Calculated properties

Compound, Space group, System, Method, Result
C54 TiSi2, Fddd, "(001) surface, 4.3 Å film", GGA-PBEsol, mean NN distance 2.471 Å; extent of the slab's atomic coordinates along the surface normal 2.207 Å; smallest interatomic separation 2.442 Å
löllingite (FeAs2), -, "(100) surface, film 13.1 angstroms in thickness", r²SCAN, mean NN distance 2.317 Å; extent of the slab's atomic coordinates along the surface normal 12.43 Å; smallest interatomic separation 2.254 Å
SnBiSbSe4, "R3m, no. 160", "2D slab, 2-layer stack", rev-vdW-DF2, mean NN distance 2.906 Å; vertical height h between the lowest and highest atoms 23.56 Å; average spacing between neighboring layers 13.07 Å
vacancy-ordered double perovskite Cs2TeI6 (111) surface, -, film 13.4 angstroms in thickness, r²SCAN, mean NN distance 3.208 Å; extent of the slab's atomic coordinates along the surface normal 10.29 Å; smallest interatomic separation 2.947 Å